First-principles data

r2SCAN meta-GGA gives a H_i⁰ center in Cu2Pd9Zn (P4/mmm) (48-atom cell) a density of states within about 0.4 eV of the Fermi level of 0.837 states/eV per atom.

HSE06 hybrid DFT predicts that In substituting for Si in B20 NiSi (P213) (1 in 16) (remark: doubtful: the average over energy may be far from the value at the Fermi level itself, and can even change the other way) has a density of states within about 0.4 eV of the Fermi level of 0.238 states/eV per atom.

r2SCAN meta-GGA gives a Mn_Ni center in Ag3LaNi2 (P6/mmm) (1 in 12) a lattice constant a of 5.410 Å, a lattice constant c of 4.345 Å, a mean distance from the doped site to its 6 nearest neighbours of 2.756 Å and a change in volume per atom of 1.349 %.

HSE06 hybrid DFT predicts that a Pb_Tl center (site 1 of 2) in ordered Cs0.5Rb0.5TlI2 (P2/m) (1 in 8) has a calculated widest gap near the Fermi level of 2.304 eV, a calculated gap between filled and empty levels of 1.221 eV, a net spin moment of the cell of 1 μB and a largest spin moment on one atom of 0.504 μB.

HSE06 hybrid DFT predicts that a sheet of HfO6SiSn2 (R3) (3 layers) (remark: doubtful) has an electron affinity of 2.1 eV.

SOGGA gives a Br_S center (next to 2 Sn and 1 Zr) in a sheet of S2SnTe2Zr (1 in 12) a substitution energy of -0.5 eV.

r2SCAN meta-GGA gives FeSi2Ti2 (C2/m) a mean distance from Fe to its 4 nearest neighbours of 2.236 Å.

r²SCAN+rVV10 gives the (11-20) facet of F6MoZn (R-3) (5.2 Å film) a net magnetic moment of 0.2 μB/atom.

r2SCAN meta-GGA predicts that the (0 1 0) facet of C2HfN2Nb3 (Cm) (4.6 Å film) has a work function of 3.9 eV.

r²SCAN+SOC predicts that the (1 0 0) facet of Br2Cl4Cs2Te (I4/mmm) (15.1 Å film) (remark: doubtful: it includes the strain energy of another functional's geometry) has a surface energy of 0.1 J/m2.

DFT-LDA gives Mo3S2SeTe3 (Cm) a calculated widest gap near the Fermi level of 0.669 eV and a calculated gap between filled and empty levels of 0.669 eV.

MS0 predicts that Hg2OSeTl4 (P2/m) has a volume of 28 Å³/atom.

r2SCAN meta-GGA predicts that a V_Ba⁰ center (next to 8 Ba, 3 Ga and 4 Ge) in Ba4Ga3Ge (Pmm2) (32-atom cell) has a mean outward shift of the defect site's first shell of neighbours of -0.032 Å and a largest shift of a host atom of 0.353 Å.

GGA-PBEsol gives Au2Zn4Zr3 (C2/m) a bulk modulus of 128 GPa.

HSE12s gives the (1 0 0) facet of CaSbSr (I4/mmm) (9.7 Å film) a calculated band gap of 0.2 eV.

r²SCAN+D3(BJ) predicts that Te substituting for S (site 6 of 6) in HfTiS3Se (Cm) (1 in 18) has a lattice constant a of 13.36 Å, a lattice constant b of 3.572 Å, a lattice constant c of 12.36 Å, a mean distance from the doped site to its 3 nearest neighbours of 2.809 Å and a change in volume per atom of 2.008 %.

r²SCAN+SOC gives the (10-10) surface of La3RhPt2Sn3 (P-62m) (19.7 Å film) (remark: doubtful: it includes the strain energy of another functional's geometry) a surface energy of 1.2 J/m2.

rev-vdW-DF2 gives a Li_Pd center in AgMgPd2 (P4/mmm) (1 in 16) (remark: doubtful: the average over energy may be far from the value at the Fermi level itself, and can even change the other way) a density of states within about 0.4 eV of the Fermi level of 0.317 states/eV per atom.

PBEsol+D3(BJ) gives a V_N⁰ center (site 2 of 5) in ordered Ga0.125Al0.875N (Fmm2) (64-atom cell, from the pure elements) (remark: doubtful: it includes the strain energy of another functional's geometry) a formation energy of 4.9 eV.

r2SCAN meta-GGA predicts that AgAuK2SSe (Cm) has a bulk modulus of 27 GPa.

optB88-vdW predicts that a Nb_Hf center in HfSb (P213) (1 in 16) (remark: doubtful: it includes the strain energy of another functional's geometry) has a substitution energy of 0.9 eV.

HSE06 hybrid DFT predicts that Ca4Ir4LaY3Zn4 (C2) has a calculated band gap of 0.0 eV.

HISS gives AgCa2 (I4/mmm) a density of states within about 0.4 eV of the Fermi level of 0.665 states/eV per atom.

HSE06 hybrid DFT predicts that the (0 1 0) facet of Co2NbSb2Sc (Pmn21) (8.4 Å film) has a surface energy of 2.1 J/m2.